DFT results

Task: estimate the r²SCAN result for the (103) surface plane of NaBe2BO4 [I-42m, tetragonal] (remark: may be polar).
Answer: specific surface energy 0.59 J/m2

Task: estimate the r²SCAN result for the (20-1) surface plane of Ba16GdSc15O40 [Pm, monoclinic].
Answer: specific surface energy 0.84 J/m2

Task: estimate the r²SCAN result for the (201) surface plane of NiCu11Ge4 [P21/m, monoclinic] (NM calculation).
Answer: specific surface energy 1.12 J/m2

Task: estimate the r²SCAN result for the (100) surface plane of Dy4Mg7Ge6 [C2/m, monoclinic] (another termination).
Answer: specific surface energy 0.90 J/m2

Task: estimate the r²SCAN result for the (01-15) surface plane of Cs3Bi2Cu3O6 [R-3m, rhombohedral].
Answer: specific surface energy 0.14 J/m2

Q: What does r²SCAN give for the (10-13) surface plane of Sc2Co3Ga [P63/mmc, hexagonal]?
A: The specific surface energy is 1.94 J/m2.

Task: estimate the r2SCAN+rVV10 result for the (010) surface plane of GaTeBr [Pnnm, orthorhombic].
Answer: specific surface energy 0.12 J/m2

Task: estimate the r2SCAN+rVV10 result for the (001) surface plane of LaLuSe3 [Pnma, orthorhombic].
Answer: specific surface energy 0.90 J/m2